First-principles data

crystal & space group & case & method & remark & result \\
\hline
Pd6AuCu2Sn3 & Pmmm & -1.5% biaxial strain in the (010) plane & BEEF-vdW & - & calculated electronic band gap 0.0 eV \\
BiIn₂Cu₃ & Amm2, No. 38 & P = 10 GPa & LAK & - & electronic DOS in a window of about ±0.2 eV centered on the Fermi energy 0.302 states/eV per atom \\
NiCo₃ & R3̄m, No. 166 & - & PBEsol & - & formation energy from the elements 0.0 eV atom⁻¹ \\
PtCo3Si8 & Cmmm & - & GFN1-xTB (tight binding) & - & atomic volume 15 Å³ per atom \\
AuTi₄AsN₂ & P6̄m2, No. 187 & - & PBEsol & - & formation energy from the elements -1.3 eV atom⁻¹ \\
In3GaAs3P & P4/mmm & +1.2% biaxial strain in the (001) plane & r²SCAN & - & atomic volume 22 Å³ per atom \\
Nb₂Se₃ & P2₁/m, No. 11 & +4.5% [001]/[010] shear strain & LAK & - & electronic DOS in a window of about ±0.2 eV centered on the Fermi energy 0.431 states/eV per atom \\
CuCo & P3̄m1, No. 164 & - & PET-OMat-S (machine-learned potential) & without LO-TO splitting & maximum zone-center phonon frequency (no LO-TO splitting) 263 cm⁻¹ \\
Mn2FeCoC4 & I-4 & -2.4% uniaxial strain along [001] & HSE06 & doubtful & E_strained − E_unstrained 1.937 meV/atom; uniaxial tensile stress (negative in compression) -2.546 GPa \\
fcc elemental rhodium & - & +2% isotropic strain within the (110) plane & AM05 & - & electronic DOS in a window of about ±0.2 eV centered on the Fermi energy 1.358 states/eV per atom; ⟨vF⟩ 5.878 10⁵ m/s; E_strained − E_unstrained 19.72 meV/atom; mean biaxial stress (tension positive) 11.63 GPa \\
BeNaAs & P6₃/mmc, No. 194 & +1% isotropic strain within the (101̄0) plane & r²SCAN & - & E_strained − E_unstrained 1.315 meV/atom; mean biaxial stress (tension positive) 1.107 GPa \\
LiRuO3 & R-3c & - & r²SCAN & - & atomic volume 10 Å³ per atom \\
Lu₂MgB₆ & P6₃/mmc, No. 194 & - & r2SCAN+SOC & - & electronic DOS in a window of about ±0.4 eV centered on the Fermi energy 0.242 states/eV per atom \\
V2CrSi6 & C222 & +3% biaxial strain in the (100) plane & r²SCAN & doubtful & E_strained − E_unstrained 31.14 meV/atom \\
RaPdCl6 & R-3m & - & r2SCAN+rVV10 & - & atomic volume 26 Å³ per atom \\
NiCoCaSiGe & P4mm, No. 99 & - & r²SCAN & - & electronic DOS in a window of about ±0.4 eV centered on the Fermi energy 0.545 states/eV per atom \\